Q: What does r2SCAN+rVV10 give for 1L-SnSe in the SnS-type phase (ε_xx = ε_yy = +2%, geometry optimized from a polar structure) (remark: not checked against measurements)?
A: The lattice constant along the armchair direction is 4.571 angstrom, the lattice period along the zigzag axis is 4.259 angstrom, the thickness from atomic positions (z_max − z_min) is 2.88 angstrom, the polar metal displacement (armchair direction) is 0.437 angstrom, the in-plane P_2D is 325 pC/m and the effective charge from the dipole moment per metal atom divided by its polar displacement is 4.5 e.

Q: What does r²SCAN give for SnS-structured SnS in the monolayer limit (ε_xx = ε_yy = +2%, geometry optimized from a polar structure) (remark: not checked against measurements)?
A: The lattice constant along the armchair direction is 4.575 angstrom, the lattice period along the zigzag axis is 4.025 angstrom, the thickness from atomic positions (z_max − z_min) is 2.90 angstrom, the polar metal displacement (armchair direction) is 0.575 angstrom, the in-plane P_2D is 392 pC/m and the effective charge from the dipole moment per metal atom divided by its polar displacement is 3.9 e.